Simulation summary

Al2SnO4 (space group Ama2) | r2SCAN+rVV10 | density: 4.06 g/cm³ | energy above competing phases: 108 meV/atom | cohesive energy: 5.91 eV/atom
AgIn3Sb2Te2 (space group P-4m2) | r2SCAN+rVV10 | density: 5.79 g/cm³ | energy above competing phases: 12 meV/atom | cohesive energy: 2.97 eV/atom
2H-silicon carbide (space group No. 186) | r2SCAN+rVV10 | density: 3.23 g/cm³ | energy above competing phases: -319 meV/atom | cohesive energy: 6.58 eV/atom [measured: density = 3.2 g/cm³ (2H wurtzite, single crystal, X-ray density, X-ray diffraction); SiC (phase not stated): cohesive energy = 6.15 eV per atom]
β-Sr2CrO4 (space group Pna21) | r2SCAN+U | density: 4.70 g/cm³ | energy above competing phases: -13 meV/atom
cubic Ti6PtIn (space group No. 200) | r2SCAN meta-GGA | density: 7.35 g/cm³ | energy above competing phases: 31 meV/atom | cohesive energy: 4.94 eV/atom | states at Fermi level: 1.05 per eV per atom
hexagonal Er2RuIr3 (space group No. 194) | r2SCAN meta-GGA | density: 16.08 g/cm³ | energy above competing phases: -22 meV/atom | states at Fermi level: 0.76 per eV per atom
hexagonal cesium magnesium chloride (CsMgCl3) (space group No. 194) | r2SCAN+rVV10 | density: 3.19 g/cm³ | energy above competing phases: -26 meV/atom | cohesive energy: 3.66 eV/atom [measured: density = 3.07 g/cm³ (hexagonal, CsNiCl3 type, single crystal, directly measured density)]
perovskite ScVO3 | r2SCAN+U+rVV10 | density: 4.66 g/cm³ | energy above competing phases: 27 meV/atom
orthorhombic ordered MgTe0.2Se0.8 (space group No. 71) | r2SCAN meta-GGA | density: 4.33 g/cm³ | energy above competing phases: 47 meV/atom | cohesive energy: 3.44 eV/atom
tetragonal Mn8Ge (space group No. 139) | r2SCAN meta-GGA | density: 6.60 g/cm³ | energy above competing phases: 31 meV/atom | cohesive energy: 3.34 eV/atom | states at Fermi level: 0.56 per eV per atom
Cs2TaCl6 (space group Fm-3m) | r2SCAN meta-GGA | density: 3.87 g/cm³ | energy above competing phases: -35 meV/atom | cohesive energy: 3.88 eV/atom
tetragonal LiHg2GaS4 (space group No. 82) | r2SCAN+rVV10 | density: 5.64 g/cm³ | energy above competing phases: 21 meV/atom | cohesive energy: 3.00 eV/atom
orthorhombic Ta3Nb2B6 (space group No. 65) | r2SCAN meta-GGA | density: 11.20 g/cm³ | energy above competing phases: 11 meV/atom | cohesive energy: 7.53 eV/atom | states at Fermi level: 0.24 per eV per atom
rhombohedral MgTiN2 (space group No. 166) | SCAN | density: 4.29 g/cm³
monoclinic ZnVO3 (space group No. 15) | r2SCAN+U | density: 5.06 g/cm³ | energy above competing phases: 29 meV/atom
tetragonal Tl2MnSiTe4 (space group No. 121) | r2SCAN+rVV10 | density: 6.71 g/cm³ | energy above competing phases: -17 meV/atom | cohesive energy: 3.21 eV/atom
Pb2TeS (space group R-3m) | r2SCAN meta-GGA | density: 7.81 g/cm³ | energy above competing phases: 24 meV/atom | cohesive energy: 3.28 eV/atom
hexagonal AlZr4N3 (space group No. 194) | r2SCAN meta-GGA | density: 6.34 g/cm³ | energy above competing phases: 22 meV/atom | cohesive energy: 6.67 eV/atom | states at Fermi level: 0.24 per eV per atom
MnNi6Al (space group Fm-3m) | r2SCAN meta-GGA | density: 8.15 g/cm³ | energy above competing phases: 16 meV/atom | cohesive energy: 4.62 eV/atom | states at Fermi level: 0.53 per eV per atom
HgBeSe2 (space group I-42d) | r2SCAN+rVV10 | density: 6.92 g/cm³ | energy above competing phases: 31 meV/atom | cohesive energy: 3.08 eV/atom
CaIn2P2 (space group P63/mmc) | r2SCAN+rVV10 | density: 4.49 g/cm³ | energy above competing phases: -68 meV/atom | cohesive energy: 3.69 eV/atom
triclinic AgCoPO4 (space group No. 2) | r2SCAN+U+rVV10 | density: 5.42 g/cm³ | energy above competing phases: -16 meV/atom
rhombohedral Zr2Ni2Be15 (space group No. 166) | r2SCAN meta-GGA | density: 3.94 g/cm³ | energy above competing phases: 14 meV/atom | cohesive energy: 4.40 eV/atom | states at Fermi level: 0.30 per eV per atom
tetragonal Fe2Ni5Al (space group No. 123) | r2SCAN meta-GGA | density: 8.07 g/cm³ | energy above competing phases: 23 meV/atom | cohesive energy: 4.77 eV/atom | states at Fermi level: 0.59 per eV per atom
rhombohedral titanium monofluoride (TiF) (space group No. 166) | r2SCAN+rVV10 | density: 4.27 g/cm³ | cohesive energy: 5.42 eV/atom | states at Fermi level: 0.27 per eV per atom
tetragonal Mg2GeSiN4 (space group No. 121) | r2SCAN meta-GGA | density: 3.86 g/cm³ | energy above competing phases: 122 meV/atom | cohesive energy: 4.82 eV/atom
tetragonal NdPtAl3 (space group No. 107) | r2SCAN+rVV10 | density: 7.10 g/cm³ | energy above competing phases: 7 meV/atom | states at Fermi level: 0.43 per eV per atom
ZnGaAlTe4 (space group I-4) | r2SCAN meta-GGA | density: 5.15 g/cm³ | energy above competing phases: 1 meV/atom | cohesive energy: 2.95 eV/atom
orthorhombic Sr2CaP4 (space group No. 43) | r2SCAN meta-GGA | density: 3.22 g/cm³ | energy above competing phases: 15 meV/atom | cohesive energy: 3.89 eV/atom
rhombohedral BiSbTe3 (space group No. 160) | rev-vdW-DF2 | density: 7.01 g/cm³ | energy above competing phases: 1 meV/atom
orthorhombic Cu2SiSeS2 (space group No. 44) | r2SCAN meta-GGA | density: 4.45 g/cm³ | energy above competing phases: 5 meV/atom | cohesive energy: 3.97 eV/atom
Ni2Si (space group Pnma) | r2SCAN meta-GGA | density: 7.56 g/cm³ | energy above competing phases: -44 meV/atom | cohesive energy: 5.19 eV/atom | states at Fermi level: 0.47 per eV per atom [measured: density = 7.4 g/cm³ (300 K)]